{"formula": "Li4KCsAsP", "sg": "Pmm2, #25", "xc": "r2SCAN meta-GGA", "formation energy from the elements [eV per atom]": -0.68}
{"formula": "Ag2PdF3Br", "sg": "Amm2", "xc": "HSE06 hybrid DFT", "remark": "doubtful: it includes the strain energy of another functional's geometry", "formation energy from the elements [eV per atom]": -1.00}
{"formula": "Na2CdSiSeTe3", "sg": "Cm", "xc": "r²SCAN+rVV10+SOC", "formation energy from the elements [eV per atom]": -0.63}
{"formula": "BiCa4S2I", "sg": "I4/mmm, #139", "xc": "DFT-LDA", "formation energy from the elements [eV per atom]": -1.73}
{"formula": "TiPdNiGa intermetallic", "sg": "F-43m, #216", "xc": "HSE06 hybrid DFT", "remark": "doubtful: it includes the strain energy of another functional's geometry", "formation energy from the elements [eV per atom]": -0.65}
{"formula": "AlGa3NAs3", "sg": "Pmm2, #25", "xc": "r²SCAN+SOC", "formation energy from the elements [eV per atom]": -0.33}
{"formula": "CaNiAuSi2 (calcium nickel gold silicide)", "sg": "I-4m2, #119", "xc": "DFT (PBEsol)", "formation energy from the elements [eV per atom]": -0.57}
{"formula": "Ga5In3As8 (gallium indium arsenide)", "sg": "P3m1, #156", "xc": "MACE-MPA-0 (machine-learned potential)", "formation energy from the elements [eV per atom]": -0.29}
{"formula": "CsCl-type calcium oxide", "xc": "DFT-LDA", "formation energy from the elements [eV per atom]": -2.93, "observed": "CaO (cubic, Fm-3m): formation enthalpy = -635.1 kJ/mol, or -3.291 eV/atom (298 K)"}
{"formula": "scandium oxybromide (ScOBr)", "sg": "Imma, #74", "xc": "r2SCAN meta-GGA", "remark": "doubtful: it includes the strain energy of another functional's geometry", "formation energy from the elements [eV per atom]": -2.98}
{"formula": "Mg4STe3", "sg": "P3m1", "xc": "r²SCAN+D3(BJ)", "formation energy from the elements [eV per atom]": -1.16}
{"formula": "WVSe2Te2", "sg": "P3m1, #156", "xc": "DFT (PBEsol)", "remark": "doubtful: it includes the strain energy of another functional's geometry", "formation energy from the elements [eV per atom]": -0.36}
{"formula": "CdCu2SiS3Se", "sg": "Cm, #8", "xc": "HSE06 hybrid DFT", "remark": "doubtful: it includes the strain energy of another functional's geometry", "formation energy from the elements [eV per atom]": -0.62}
{"formula": "TlSrBr3", "sg": "R3c", "xc": "r2SCAN meta-GGA", "formation energy from the elements [eV per atom]": -1.93}
{"formula": "NaKTa2S4 (sodium potassium tantalum sulfide)", "sg": "P-3m1, #164", "xc": "r2SCAN meta-GGA", "formation energy from the elements [eV per atom]": -1.35}
{"formula": "MgCdS2 (magnesium cadmium sulfide)", "sg": "Pc, #7", "xc": "PET-OMat-S+D3(BJ) (machine-learned potential)", "formation energy from the elements [eV per atom]": -1.04}